Calculated properties

triclinic Sr₃Ga₄O₉ [P1̄] was studied in r²SCAN, where its strongest infrared line equals 499 cm-1, its strongest infrared line's intensity equals 951 km/mol, its total infrared intensity equals 8222 km/mol and its highest polar longitudinal frequency equals 768 cm-1.